## CdHg2Te2Se (Cmc2_1)
the study of doping limits (r²SCAN+rVV10, against HSE06's band edges) results
n-type doping limit (E_CBM − E_F): -0.57 eV
p-type pinning level E_pin − E_VBM: -0.18 eV
doping limit (lesser of n-type and p-type): -0.57 eV

## chalcopyrite copper gallium telluride (I-42d)
the study of doping limits (r²SCAN+rVV10, against HSE06's band edges) results
n-type doping limit (E_CBM − E_F): 0.76 eV
p-type pinning level E_pin − E_VBM: -0.41 eV

## ordered Cd0.75Zn0.25O (Pmn2_1)
the study of doping limits (r²SCAN, against HSE06's band edges) results
n-type doping limit (E_CBM − E_F): -2.29 eV
p-type pinning level E_pin − E_VBM: 0.36 eV
doping limit (lesser of n-type and p-type): -2.29 eV

## C-type scandium(III) oxide
the study of doping limits (r²SCAN, against HSE06's band edges) results
n-type doping limit (E_CBM − E_F): -0.29 eV
p-type pinning level E_pin − E_VBM: 0.75 eV